Computed values

bilayer of H-MoSTe (S-Mo-Te from the bottom) in AbA AcA stacking, stacking order: bottom → top, anions: uppercase
functional: HSE06-D3(BJ) on r2SCAN+rVV10 geometries
remark: not checked against measurements; rough, as the gap is nearly or fully closed; sensitive to the layer spacing, which this method didn't relax
energy measured from that of the AbA BaB registry: 143.85 meV per unit cell